Computed values

crystal	case	theory	remark	lower bound on log₁₀(r_TiN(100)/r_SiO$_2$) at 150 °C	lower bound on log₁₀(r_TiN(100)/r_SiO$_2$) at 250 °C	lower bound on log₁₀(r_TiN(100)/r_SiO$_2$) at 350 °C	upper-bound log10 uptake-rate ratio TiN(100)/SiO$_2$ at 150 °C	upper-bound log10 uptake-rate ratio TiN(100)/SiO$_2$ at 250 °C	upper-bound log10 uptake-rate ratio TiN(100)/SiO$_2$ at 350 °C
uncovered TiN(100) compared with amorphous SiO$_2$ having an OH density of 4.1 nm⁻²	initial uptake of bis(ethylbenzene)molybdenum after the inhibitor aniline (100 Pa; a layer with a one-molecule gap in each cell wherever it stays), at 10 Pa precursor	transition-state theory on optB88-vdW//r2SCAN+rVV10 (no better than guessing on published processes)	r2SCAN+rVV10 missed its lab check on sticking probabilities; first steps on ideal surfaces, not a film's selectivity; one patch of a glass that a learned potential made; the limits are for a further step that takes 1 s or no time; the slab has a lower form; this approach missed its lab check on selectivity; uptake on SiO2 is rough; uptake on TiN(100) is rough	-12.9	-9.5	-8.0	-9.7	-5.2	-2.1